Calculated properties

gaseous TiBr4⁻, doublet, anion of: titanium tetrabromide
functional: ωB97X-D3(BJ)
zero-point energy correction: 0.094 eV
lowest harmonic wavenumber ν̃_min: 30 cm⁻¹
largest harmonic wavenumber: 355 cm⁻¹

pristine Ru(0001), C atom (in C2H6Pt; bonded to 3 H and Pt; one of 2 alike) of reacted Pt(MeCp)Me3 (split into C2H6Pt (on Ru), C6H7 (on Ru) and CH3 (on Ru)), θ = 0.99 nm⁻²
functional: r2SCAN+rVV10
remark: other products may be lower
C-H bond distance: 1.09 Å
C-Pt bond distance: 2.05 Å
vertical offset Δz from the highest non-H atom of the pre-adsorption surface: 3.8 Å

adlayer of TaCp on Si-terminated TaSi2(10-12), in-plane cell area 2.04 nm²
functional: rev-vdW-DF2
remark: not checked against measurements; the surface itself rearranges
integral formation energy per adsorbate at 2.0 nm⁻², Ta(s)/CH4(g)/H2(g) references: 3.73 eV
integral formation energy per adsorbate at 2.5 nm⁻², Ta(s)/CH4(g)/H2(g) references: 3.80 eV
integral formation energy per adsorbate at 2.9 nm⁻², Ta(s)/CH4(g)/H2(g) references: 3.95 eV
integral formation energy per adsorbate at 3.4 nm⁻², Ta(s)/CH4(g)/H2(g) references: 4.15 eV

bare Cu(111), C atom (bonded to H and 2 C; one of 3 alike) of intact adsorbed pyridine, coverage 1.14 per nm²
functional: RPBE ΔSCF on r2SCAN+rVV10 geometries
remark: its lab check passed, but had no case like this; a charge-transfer final state, so the main line may lie higher
C 1s binding energy (referenced to the Fermi level, calibrated to one measured line): 284.96 eV

the gas-phase reaction Rh(acac)(C2H4)2 + H2 → RhH(C2H4)2 + Hacac, acac: acetylacetonato
functional: transition-state theory on r2SCAN-D4//PBE0-D3(BJ)
remark: not checked against measurements; the saddle lies below the separated products; oxidative addition wasn't searched
decadic logarithm of the rate per molecule (s⁻¹) at T = 200 °C with 100 Pa of the co-reactant: -7.6
decadic logarithm of the rate per molecule (s⁻¹) at T = 300 °C with 100 Pa of the co-reactant: -5.5
decadic logarithm of the rate per molecule (s⁻¹) at T = 400 °C with 100 Pa of the co-reactant: -4.0

*MoO2Cl2 → *MoOCl2 + *O on Mo(110) predosed with chlorine to 5.3 atoms nm⁻², in-plane cell area 1.12 nm²
functional: harmonic transition-state theory on optB88-vdW//rev-vdW-DF2
remark: the same calculation in rev-vdW-DF2 missed its lab check on clean surfaces' barriers; the layer rearranges into a higher form than its reference, and a lower one may exist; may be too fast, as any rise to the separated fragments isn't counted
log10(sr) at 300 °C, with sr the reactive sticking coefficient without blocking by the layer: 0.0

amorphous Si3N4 with 4.3×10¹⁴ cm⁻² NH2 and 4.3×10¹⁴ cm⁻² NH, reaction Ru(chd)(CO)3 → Ru(chd)(CO)2* + CO (Ru(chd)(CO)3 = tricarbonyl(1,3-cyclohexadiene)ruthenium) at a full inhibitor layer of acetic acid (bound by AcOH + NH2* → C2H3O2* + NH3; 4.3 per nm²), less one molecule per cell,, supercell area 1.16 nm², p_gas = 10 Pa
functional: transition-state theory on r2SCAN+rVV10
remark: not checked against measurements; its edge-sharing tetrahedra may be unusually reactive; one patch of a glass that a learned potential made; the slab has a lower form; with estimated vibrations
Arrhenius activation energy of the gaseous product's desorption step, 250 °C: 0.22 eV
log10 of the attempt frequency for desorption of the volatile product in s⁻¹ at 250 °C: 14.0
log10(k_des/s⁻¹) of the gaseous product at 250 °C: 11.9

gas-phase reaction MoO2F2 → MoO2F + F
functional: ωB97M-V//PBE0-D3(BJ)
ΔH_298K of reaction: 540.8 kJ/mol

hydroxylated monoclinic HfO2(-111) surface with terminal and bridging OH densities of 2.3 and 2.3 nm⁻², respectively, reaction (O)2Hf(NEtMe)2* + H2O → (O)2Hf(NEtMe)(OH)* + HNEtMe (co-reactant's ligand exchange; following O-H* + Hf(NEtMe)4 → O-Hf(NEtMe)3* + HNEtMe and then O-H* + O-Hf(NEtMe)3* → (O)2Hf(NEtMe)2* + HNEtMe; the grafted Hf is bonded to three O of the surface), A = 1.31 nm² per surface cell
functional: HSE06-D3(BJ)//r2SCAN+rVV10
remark: r2SCAN+rVV10 missed its lab check on barriers
surface reaction barrier from the adsorbed reactant, E_act: 0.82 eV
apparent barrier referenced to separated reactants: -0.45 eV
energy barrier of the reverse surface reaction, from adsorbed products: 0.77 eV
energetic span δE, max(Ej − Ei) with state j after state i, desorption included: 1.42 eV

N dopant at the O site of amorphous Ga-Zn-O with cation ratio Ga:Zn = 5:1, q = 0, bond distances in Å: N-Ga 1.87, N-Ga 1.89, N-Zn 2.01
functional: DFT (r2SCAN)
remark: a learned potential made the glass
Bader charge on that N atom: -1.16 e

gas-phase dissociative ionization e⁻ + Hthd → thd⁺ (rearranged) + H + 2 e⁻, parent molecule: 2,2,6,6-tetramethyl-3,5-heptanedione (enol), thd: the neutral radical of the 2,2,6,6-tetramethyl-3,5-heptanedionato ligand
functional: B2GP-PLYP-D3(BJ)//ωB97X-D3(BJ)
remark: this method's mean absolute error is over its lab check's limit
reaction threshold energy from thermochemistry at 0 K: 10.12 eV

(110)-oriented 180° domain boundary in polar orthorhombic Hf0.5Zr0.5O2, space group Pca2_1, with the tetragonal pattern reversed and the polar layers in register, cations ordered in planes that alternate along b
functional: r2SCAN+rVV10
remark: not checked against measurements
σDW: 162.7 mJ/m²
coherent wall-motion barrier per step with O passing through the cation plane: 52.0 mJ/m²
field that removes the barrier for the whole wall to move at 0 K (with oxygen crossing the cation plane): 4.5 MV/cm
polarization step across the DW, with oxygen crossing the cation plane: 134.1 μC/cm2
lattice expansion perpendicular to the wall plane: -7 pm

α-aluminum(III) oxide (#167), vacancy-assisted diffusion of substitutional Zn on Al sites, path: the lowest for long-range travel along one line, charge -4
functional: DFT (r2SCAN)
remark: the pair may not be bound; a rival form or path lies close; not checked against measurements
Em(ΔV/V0 = -1.5%, hydrostatic strain): 2.463 eV
Em(ΔV/V0 = +1.5%, hydrostatic strain): 2.256 eV
hopping barrier for (001) biaxial strain of -2%: 2.637 eV
hopping barrier for (001) biaxial strain of +2%: 2.042 eV
Em under [100] uniaxial stress at -1% strain (most favourable orientation): 2.333 eV
Em under [100] uniaxial stress at +1% strain (most favourable orientation): 2.222 eV

Lu5Pb3 (P63/mcm), r2SCAN structure
functional: r2SCAN + SOC + Boltzmann transport with a constant mean free path
remark: not checked against measurements
three-axis average of the transverse orbital MR at a field-mean free path product of 100 T nm: 2.2 %
three-axis average of the transverse orbital MR at a field-mean free path product of 1000 T nm: 56 %
longitudinal orbital magnetoresistance Δρ/ρ at Bℓ = 100 T nm, averaged over three axes: 1.0 %
longitudinal orbital magnetoresistance Δρ/ρ at Bℓ = 1000 T nm, averaged over three axes: 21 %

Sn-doped InAs (F-43m, 6.6×10²⁰ cm⁻³, 3.7% of In sites substituted), periodic neutral dopants, pristine r2SCAN+rVV10 cell
functional: DFT (r2SCAN)
remark: not checked against measurements; rough, as the carriers share unlike valleys
direction-averaged linear strain of the lattice at zero stress: 0.209 %
doping-induced linear strain coefficient β (ε = βN): 3.17 Å3
theoretical energy gap change attributable purely to doping-induced lattice strain: -0.034 eV

reactant complex of the gas-phase abstraction Cu(dmap)2 + H → Cu(CH3N(CH2)CH2CH(CH3)O)(dmap) + H2, singlet; dmap: 1-dimethylamino-2-propoxide
functional: PW6B95-D3(BJ)//ωB97X-D3(BJ)
remark: not checked against measurements
relative enthalpy at 298 K (vs. separated reactants): -69.8 kJ/mol

S_Sc at the Σ5 (210)[001] STGB in L1₂ Al3Sc, 1 solute atom per 1.12 nm²
functional: DFT (PBEsol)
remark: not checked against measurements; a lower, rearranged form isn't counted
solute-induced change in the work of separation per solute atom in the Rice-Wang model, lowest-energy site on either fracture surface (negative = embrittling): -0.96 eV

magnesium monoxide (#225), C at the O position, charge 0, spin 1, about D3d symmetry, nucleus: O with 6 Mg at 2.08 to 2.11 Å, 3.03 Å from the atom with the most spin, mean of 6 alike
functional: r2SCAN on HSE06 geometries
oxygen-17 quadrupole coupling constant (QCC): 0.50 MHz
local spin population from Voronoi analysis: 0.009 electrons

STHs (O-O peroxide defect, q = +2) in a-In-Ga-O (In/Ga = 2/1), average for sites at the top of the valence band
functional: HSE06 (relaxed in HSE06)
remark: a learned potential made the glass; not checked against measurements, and a related check on crystals missed
effective correlation energy U: -0.76 eV

a-SiOC (9 at.% C, H-free, Si42C10O64 supercell), one NO molecule, most stable location in one simulation box, center-to-nearest-atom distance in undisturbed glass: 2.91 Å, shortest contact: N···O 2.97 Å
functional: r2SCAN+rVV10
remark: not checked against measurements; the glass is a bond-switching model; the search can miss sites where the gas takes an electron or reacts
solution energy (relative to the free gas, negative if bound): -0.38 eV
solution-energy zero-point correction ΔE_ZPE: 0.03 eV

L12 Pb3La (#221), relaxed using the r2SCAN functional
functional: r2SCAN + SOC + Boltzmann transport with a constant mean free path
remark: not checked against measurements
three-axis average of the transverse orbital MR at a field-mean free path product of 100 T nm: 1.4 %
three-axis average of the transverse orbital MR at a field-mean free path product of 1000 T nm: 31 %
longitudinal orbital magnetoresistance Δρ/ρ at Bℓ = 100 T nm, averaged over three axes: 1.2 %
longitudinal orbital magnetoresistance Δρ/ρ at Bℓ = 1000 T nm, averaged over three axes: 25 %

gas-phase reaction GaH2(NMe2) → GaH3 + MeN=CH2
functional: CCSD(T)//PBE0-D3(BJ)
remark: not checked against measurements
one-step enthalpic barrier at 298 K: 163.2 kJ/mol

supported W_4 cluster on bare β-phase Mo2N(001), lowest-energy structure lying parallel to the surface
functional: DFT (PBEsol)
d_min(W-W) in the cluster: 2.46 Å
min. distance to a surface nitrogen atom: 2.05 Å
overall charge state of the cluster from Bader charge analysis: 0.39 e
ms of the cluster (Hirshfeld, net): 0.0 Bohr magnetons
binding energy of the cluster to the surface, relative to the free cluster in the same frozen geometry (positive if bound): 13.11 eV

gaseous AsHPh, name: hydrido(phenyl)arsenic
functional: ωB97X-D3(BJ)
zero-point energy correction: 2.689 eV

otherwise H-covered Si(110), reaction SiCl4(g) → SiCl3* + Cl* (dissociative adsorption) at two bonded surface atoms (bare Si and bare Si), 1.25 nm² cell
functional: RPBE//r2SCAN+rVV10
remark: r2SCAN+rVV10 missed its lab check on barriers
surface reaction barrier from the adsorbed reactant, E_act: 0.62 eV
apparent barrier referenced to separated reactants: 0.83 eV
Ea,rev: 1.92 eV
overall energy barrier (largest rise from any state to a later one): 0.83 eV

ZnInGaO4 (R3m), Ag on Ga's site
functional: hybrid DFT (HSE06)
remark: less sure for a partly filled d or f shell; the host's gap may be too narrow
(0/-) level relative to the valence band maximum: 1.74 eV
(0/-) level's depth below the conduction band minimum: 1.30 eV

CuYAs2 (#129), relaxed using the r2SCAN functional
functional: r2SCAN + SOC
resistivity–mean free path product for transport along a, constant-λ approximation: 14.0 ×10⁻¹⁶ Ω m²
resistivity–mean free path product for transport along c, constant-λ approximation: 322 ×10⁻¹⁶ Ω m²
resistivity scaling figure of merit ρλ (constant-λ approximation, from orientation-averaged σ): 20.6 ×10⁻¹⁶ Ω m²

clean Ge(001)-(2×1) with a top layer of Si, reaction SiH2Cl2(g) → SiH2Cl* + Cl* (dissociative adsorption; the two halves go to the two atoms of one dimer) at whichever two nearby dimer atoms give the lowest path (bare Si and bare Si), A = 2.56 nm² per surface cell
functional: r2SCAN+rVV10
Si-Si bond length of the newly formed bond in the product: 2.33 Å
r(Cl-Si), bond formed, in the product geometry: 2.08 Å

decomposition of CHNH* into CNH* and H* over Si/Ti-terminated TiSi2(131) in the C54 phase (lattice constants ordered a < b < c)
functional: harmonic transition-state theory on RPBE//rev-vdW-DF2
log₁₀ of the forward rate constant kf (s⁻¹) at 200 °C: 6.4
log₁₀ of the forward rate constant kf (s⁻¹) at 300 °C: 7.7
log₁₀ of the forward rate constant kf (s⁻¹) at 400 °C: 8.6
log10(k_rev/s⁻¹) at 300 °C, per site at unit coverages: 11.3

the aqueous cleavage of the Sn-O bond of Sn(OH)3-OSi(OH)3 (a cluster model of a silicate of Sn) by HCl, 3 further explicit waters, etchant at 1 mol/L, its parts already together, a path on which the metal first binds the new group
functional: LC-ωPBE-D3(BJ)/SMD//B3LYP-D4
remark: this method missed its lab check; includes the metal's uptake of water; the metal may hold too few waters; forms with a further bridge, which can be much lower, were left out
complexation free energy at 25 °C (reactant complex minus separated reactants): -64.4 kJ/mol
G(TS1) − G(separated reactants) for Sn–Cl formation at 25 °C: -27.6 kJ/mol
free energy of intermediate 1 (bond not yet cleaved, new ligand other than water bound to the metal) at 25 °C with respect to the separated reactants: -83.4 kJ/mol
ΔG(TS2, 2 H transfers) vs. separated reactants at 25 °C: -49.8 kJ/mol
Gibbs free energy of the second intermediate (bond intact, new non-water ligand on the metal) relative to the separated reactants at 25 °C: -50.2 kJ/mol
G(TS3, Sn-O breaking) − ΣG(isolated reactants) at 25 °C: -33.3 kJ/mol

the gas-phase protolysis TaF5 + N2H4 → Ta(NH2NH)F4 + HF
functional: ωB97M-V//ωB97X-D3(BJ)
remark: this method missed its lab check on transition metals' reaction enthalpies
298 K reaction enthalpy: 29.1 kJ/mol
reaction free energy ΔG at 100 °C and 1 bar: 38.6 kJ/mol
reaction free energy ΔG at 200 °C and 1 bar: 40.8 kJ/mol
reaction free energy ΔG at 300 °C and 1 bar: 42.7 kJ/mol
reaction free energy ΔG at 400 °C and 1 bar: 44.4 kJ/mol

hydroxylated α-cristobalite SiO2(101) (single silanols, 4.9 OH/nm²), C atom (in C6H17HfN2O; bonded to 2 H, N and C; one of 2 alike) of the adsorbed product of the step O-Hf(NEtMe)3* + H2O → O-Hf(NEtMe)2(OH)* + HNEtMe (earlier: Hf(NEtMe)4 binds at O-H and loses NEtMe as HNEtMe), θ = 0.61 nm⁻²
functional: HSE06 ΔSCF on r2SCAN+rVV10 geometries
remark: not checked against measurements; the product may have lower forms
ΔBE(C 1s) vs. gas-phase TEMAHf (reference C bonded to 2 H, N and C): -0.25 eV